Co₂LiO₄ [#10] was studied in r²SCAN+U shifted to the HSE06 gap, where its computed blueshift of the absorption onset from the bandgap equals 0.11 eV, its direct absorption edge (α = 10 μm⁻¹) equals 3.05 eV, its direct contribution to the absorption coefficient at 589 nm equals 0.00 per μm and its ideal solar conversion efficiency of a 0.5 micron thick PV cell without phonon-assisted absorption equals 11.6 %. Within r²SCAN shifted to the HSE06 gap, GeLi₂Se₄Si [#31] is found to have a computed blueshift of the absorption onset from the bandgap of 0.36 eV, a direct absorption edge (α = 10 μm⁻¹) of 2.41 eV, a direct contribution to the absorption coefficient at 589 nm of 0.00 per μm and an ideal solar conversion efficiency of a 0.5 micron thick PV cell without phonon-assisted absorption of 12.7 %. Al₂Ba₃Bi₄ [#15] was studied in r²SCAN shifted to the HSE06 gap + SOC, where its computed blueshift of the absorption onset from the bandgap equals 0.05 eV, its direct absorption edge (α = 10 μm⁻¹) equals 1.19 eV, its direct contribution to the absorption coefficient at 589 nm equals 34 per μm and its ideal solar conversion efficiency of a 0.5 micron thick PV cell without phonon-assisted absorption equals 6.9 %. CuRhSnS4 [Imma] was studied in r²SCAN shifted to the HSE06 gap, where its computed blueshift of the absorption onset from the bandgap equals 0.26 eV, its direct absorption edge (α = 10 μm⁻¹) equals 2.13 eV, its direct contribution to the absorption coefficient at 589 nm equals 8.5 per μm and its ideal solar conversion efficiency of a 0.5 micron thick PV cell without phonon-assisted absorption equals 22.7 %. BaCl₈PuTl₂ [#10] was studied in r²SCAN+rVV10 shifted to the HSE06 gap, where its computed blueshift of the absorption onset from the bandgap equals 0.16 eV, its direct absorption edge (α = 10 μm⁻¹) equals 4.88 eV, its direct contribution to the absorption coefficient at 589 nm equals 3.9 per μm and its ideal solar conversion efficiency of a 0.5 micron thick PV cell without phonon-assisted absorption equals 25.2 %. ordered Sb₂Te₁.₅Se₁.₅ [#8] was studied in r²SCAN+rVV10 shifted to the HSE06 gap, where its computed blueshift of the absorption onset from the bandgap equals 0.28 eV, its direct absorption edge (α = 10 μm⁻¹) equals 1.07 eV, its direct contribution to the absorption coefficient at 589 nm equals 76 per μm and its ideal solar conversion efficiency of a 0.5 micron thick PV cell without phonon-assisted absorption equals 5.2 %. Ag₃KTe₂ [#12] was studied in r²SCAN+rVV10 shifted to the HSE06 gap, where its computed blueshift of the absorption onset from the bandgap equals 0.32 eV, its direct absorption edge (α = 10 μm⁻¹) equals 1.87 eV, its direct contribution to the absorption coefficient at 589 nm equals 15 per μm and its ideal solar conversion efficiency of a 0.5 micron thick PV cell without phonon-assisted absorption equals 22.7 %. Within r²SCAN shifted to the HSE06 gap, CrHfKS₄ [#10] is found to have a computed blueshift of the absorption onset from the bandgap of 0.19 eV, a direct absorption edge (α = 10 μm⁻¹) of 2.65 eV, a direct contribution to the absorption coefficient at 589 nm of 0.00 per μm and an ideal solar conversion efficiency of a 0.5 micron thick PV cell without phonon-assisted absorption of 14.0 %. Within r²SCAN+rVV10 shifted to the HSE06 gap, K2PbPuBr8 [P2/m] is found to have a computed blueshift of the absorption onset from the bandgap of 0.24 eV, a direct absorption edge (α = 10 μm⁻¹) of 4.35 eV, a direct contribution to the absorption coefficient at 589 nm of 3.2 per μm and an ideal solar conversion efficiency of a 0.5 micron thick PV cell without phonon-assisted absorption of 24.4 %. Within r²SCAN shifted to the HSE06 gap + SOC, AsSbSe₂Te [#160] is found to have a computed blueshift of the absorption onset from the bandgap of 0.27 eV, a direct absorption edge (α = 10 μm⁻¹) of 1.07 eV, a direct contribution to the absorption coefficient at 589 nm of 73 per μm and an ideal solar conversion efficiency of a 0.5 micron thick PV cell without phonon-assisted absorption of 6.1 %. Pb4SnSe5 [R-3m] was studied in r²SCAN+rVV10 shifted to the HSE06 gap, where its computed blueshift of the absorption onset from the bandgap equals 0.17 eV, its direct absorption edge (α = 10 μm⁻¹) equals 1.49 eV, its direct contribution to the absorption coefficient at 589 nm equals 33 per μm and its ideal solar conversion efficiency of a 0.5 micron thick PV cell without phonon-assisted absorption equals 12.0 %. CaMoON2 [P1] was studied in r²SCAN shifted to the HSE06 gap, where its computed blueshift of the absorption onset from the bandgap equals 0.19 eV, its direct absorption edge (α = 10 μm⁻¹) equals 2.53 eV, its direct contribution to the absorption coefficient at 589 nm equals 1.2 per μm and its ideal solar conversion efficiency of a 0.5 micron thick PV cell without phonon-assisted absorption equals 19.7 %. AgS₄YZr [#74] was studied in r²SCAN shifted to the HSE06 gap, where its computed blueshift of the absorption onset from the bandgap equals 0.28 eV, its direct absorption edge (α = 10 μm⁻¹) equals 2.98 eV, its direct contribution to the absorption coefficient at 589 nm equals 3.5 per μm and its ideal solar conversion efficiency of a 0.5 micron thick PV cell without phonon-assisted absorption equals 23.3 %. IrAsS4 [C2/m] was studied in r²SCAN+rVV10 shifted to the HSE06 gap, where its computed blueshift of the absorption onset from the bandgap equals 0.68 eV, its direct absorption edge (α = 10 μm⁻¹) equals 1.95 eV, its direct contribution to the absorption coefficient at 589 nm equals 15 per μm and its ideal solar conversion efficiency of a 0.5 micron thick PV cell without phonon-assisted absorption equals 14.3 %. LiMoBr6 [C2/m] was studied in r²SCAN+U+rVV10 shifted to the HSE06 gap, where its computed blueshift of the absorption onset from the bandgap equals 0.13 eV, its direct absorption edge (α = 10 μm⁻¹) equals 1.26 eV, its direct contribution to the absorption coefficient at 589 nm equals 33 per μm and its ideal solar conversion efficiency of a 0.5 micron thick PV cell without phonon-assisted absorption equals 28.6 %. InRh₃S₂Sn [#166] was studied in r²SCAN shifted to the HSE06 gap, where its computed blueshift of the absorption onset from the bandgap equals 0.09 eV, its direct absorption edge (α = 10 μm⁻¹) equals 0.77 eV, its direct contribution to the absorption coefficient at 589 nm equals 70 per μm and its ideal solar conversion efficiency of a 0.5 micron thick PV cell without phonon-assisted absorption equals 11.0 %.